When the prereaction complex for the ligand exchange ScBr3(g) + SiCl(CH3)3(g) → ScBr2Cl(g) + SiBr(CH3)3(g) (singlet spin state) is calculated with r²SCAN-D4//ωB97X-D3(BJ) (remark: not checked against measurements), the enthalpy relative to the separated reactants at 298 K is -94.9 kJ mol⁻¹.
We ran PBE0-D3(BJ)//ωB97X-D3(BJ) on an intermediate of the gas-phase ligand exchange Pt(acac)2 + Al(CH3)2Cl → Pt(acac)Cl + Al(acac)(CH3)2 (singlet, with both the old and the new bonds; acac: acetylacetonate) (remark: not checked against measurements) and found that its enthalpy relative to the separated reactants at 298 K is -82.0 kJ mol⁻¹.
We ran PW6B95-D3(BJ)//ωB97X-D3(BJ) on the entrance-channel complex for gas-phase formation of Ti(SiCl3)(CH3)Cl2 from Ti(CH3)Cl3 and SiCl2 by insertion (singlet spin state) (remark: not checked against measurements) and found that its enthalpy relative to the separated reactants at 298 K is -41.1 kJ mol⁻¹.
We ran PW6B95-D3(BJ)//ωB97X-D3(BJ) on the reactant complex of the gas-phase addition Mo((CH3)3CN)2Cl2 + H2O → Mo((CH3)3CNH)((CH3)3CN)(OH)Cl2 (singlet spin state) (remark: not checked against measurements) and found that its enthalpy relative to the separated reactants at 298 K is -38.1 kJ mol⁻¹.
When the entrance-channel complex for gas-phase formation of Ta(SiF2CH3)(CH3)2Cl2 from Ta(CH3)3Cl2 and SiF2 by insertion (singlet spin state) is calculated with PW6B95-D3(BJ)//ωB97X-D3(BJ) (remark: not checked against measurements), the enthalpy relative to the separated reactants at 298 K is -21.4 kJ mol⁻¹.
When the product complex of the gas-phase abstraction Ti(N(CH3)2)2Cl2 + SiH3 → Ti(N(CH3)2)2Cl + SiH3Cl (multiplicity = 2) is calculated with PBE0-D3(BJ)//ωB97X-D3(BJ) (remark: not checked against measurements), the enthalpy relative to the separated reactants at 298 K is -48.8 kJ mol⁻¹.
We ran PW6B95-D3(BJ)//ωB97X-D3(BJ) on the encounter complex in the gas-phase protolytic reaction of BCl3 with CH3C(O)OH yielding BCl2OC(CH3)(O) and HCl (singlet spin state) (remark: not checked against measurements) and found that its enthalpy relative to the separated reactants at 298 K is -51.3 kJ mol⁻¹.
We ran PBE0-D3(BJ)//ωB97X-D3(BJ) on the encounter complex in the gas-phase protolytic reaction of MoCl2F2 with HF yielding MoClF3 and HCl (triplet electronic state) (remark: not checked against measurements) and found that its enthalpy relative to the separated reactants at 298 K is -33.1 kJ mol⁻¹.
We ran PBE0-D3(BJ)//ωB97X-D3(BJ) on the encounter complex of RuH2(PF3)3 and CH3CH2I en route to the oxidative-addition product RuH2(C2H5)I(PF3)3 in the gas phase (singlet spin state) (remark: not checked against measurements) and found that its enthalpy relative to the separated reactants at 298 K is -113.3 kJ mol⁻¹.
We ran PBE0-D3(BJ)//ωB97X-D3(BJ) on an intermediate of the gas-phase ligand exchange Ni(C2H5)Cl + Zn(C2H5)2 → Ni(C2H5)2 + Zn(C2H5)Cl (singlet, with both the old and the new bonds) (remark: not checked against measurements) and found that its enthalpy relative to the separated reactants at 298 K is -130.4 kJ mol⁻¹.
When the reactant complex of the gas-phase oxygen transfer Ir(C2H4)(acac) + N2O → IrO(C2H4)(acac) + N2 (singlet; acac: acetylacetonate) is calculated with PW6B95-D3(BJ)//ωB97X-D3(BJ) (remark: not checked against measurements; strong spin-orbit coupling is left out), the enthalpy relative to the separated reactants at 298 K is -139.5 kJ mol⁻¹.
We ran r²SCAN-D4//ωB97X-D3(BJ) on the complex formed between TiCl4 and GeH3 prior to the gas-phase abstraction yielding TiCl3 and GeH3Cl (multiplicity = 2) (remark: not checked against measurements) and found that its enthalpy relative to the separated reactants at 298 K is -2.0 kJ mol⁻¹.
When the product complex of the gas-phase ligand exchange Rh(acac)(cod) + AlH(CH3)2 → RhH(cod) + Al(acac)(CH3)2 (singlet; acac: acetylacetonate, cod: 1,5-cyclooctadiene) is calculated with r²SCAN-D4//ωB97X-D3(BJ) (remark: not checked against measurements), the enthalpy relative to the separated reactants at 298 K is -221.6 kJ mol⁻¹.
When the reactant complex of the gas-phase ligand exchange Sb(N(CH3)2)3 + AlCl3 → Sb(N(CH3)2)2Cl + Al(N(CH3)2)Cl2 (singlet spin state) is calculated with r²SCAN-D4//ωB97X-D3(BJ) (remark: not checked against measurements), the enthalpy relative to the separated reactants at 298 K is -180.6 kJ mol⁻¹.
We ran PBE0-D3(BJ)//ωB97X-D3(BJ) on the reactant complex of the gas-phase protolysis Cu(hfac)(vtms) + N2H4 → Cu(NH2NH)(vtms) + Hhfac (singlet; Hhfac: hexafluoroacetylacetone (enol), hfac: hexafluoroacetylacetonate, vtms: vinyltrimethylsilane, SiC5H12) (remark: not checked against measurements) and found that its enthalpy relative to the separated reactants at 298 K is -56.2 kJ mol⁻¹.
We ran PBE0-D3(BJ)//ωB97X-D3(BJ) on an intermediate of the gas-phase ligand exchange Co(EtCp)2 + AlH3 → CoH(EtCp) + AlH2(EtCp) (multiplicity 2, with the old bond retained and the new bond formed) (remark: not checked against measurements) and found that its enthalpy relative to the separated reactants at 298 K is -74.4 kJ mol⁻¹.
When the product complex (PC) for the ligand exchange WH(O)2Cl(g) + AlH3(g) → WH2(O)2(g) + AlH2Cl(g) (singlet spin state) is calculated with PW6B95-D3(BJ)//ωB97X-D3(BJ) (remark: not checked against measurements), the enthalpy relative to the separated reactants at 298 K is -162.4 kJ mol⁻¹.
When the entrance-channel complex for gas-phase formation of GeH3SiHCl2 from SiH2Cl2 and GeH2 by insertion (singlet spin state) is calculated with ωB97M-V//ωB97X-D3(BJ) (remark: not checked against measurements), the enthalpy relative to the separated reactants at 298 K is -34.0 kJ mol⁻¹.
When the encounter complex in the gas-phase protolytic reaction of TaCl5 with PH3 yielding Ta(PH2)Cl4 and HCl (singlet spin state) is calculated with PW6B95-D3(BJ)//ωB97X-D3(BJ) (remark: not checked against measurements), the enthalpy relative to the separated reactants at 298 K is -62.4 kJ mol⁻¹.
When the reactant complex of the gas-phase ligand exchange Pt(CH3)3Cp + AlCl3 → Pt(CH3)2CpCl + Al(CH3)Cl2 (singlet spin state) is calculated with PBE0-D3(BJ)//ωB97X-D3(BJ) (remark: not checked against measurements), the enthalpy relative to the separated reactants at 298 K is -96.3 kJ mol⁻¹.
We ran ωB97M-V//ωB97X-D3(BJ) on the product complex (PC) for the ligand exchange ScBr3(g) + In(CH3)3(g) → Sc(CH3)Br2(g) + In(CH3)2Br(g) (singlet spin state) (remark: not checked against measurements) and found that its enthalpy relative to the separated reactants at 298 K is -134.1 kJ mol⁻¹.
We ran PW6B95-D3(BJ)//ωB97X-D3(BJ) on the reactant complex of the gas-phase protolysis Rh(CH3O)Cl2 + CH3OH → Rh(CH3O)2Cl + HCl (singlet) (remark: not checked against measurements) and found that its enthalpy relative to the separated reactants at 298 K is -78.8 kJ mol⁻¹.
We ran r²SCAN-D4//ωB97X-D3(BJ) on the entrance-channel complex for gas-phase formation of WO2(GeH2Cl)Cl from WO2Cl2 and GeH2 by insertion (singlet spin state) (remark: not checked against measurements) and found that its enthalpy relative to the separated reactants at 298 K is -105.2 kJ mol⁻¹.
When the reactant complex of the gas-phase ligand exchange Cu(iPr-amd) + SiH2Cl2 → CuH + SiHCl2N(C(CH3)(NCH(CH3)2))(CH(CH3)2) (singlet; iPr-amd: N,N'-diisopropylacetamidinate) is calculated with PW6B95-D3(BJ)//ωB97X-D3(BJ) (remark: not checked against measurements), the enthalpy relative to the separated reactants at 298 K is -93.5 kJ mol⁻¹.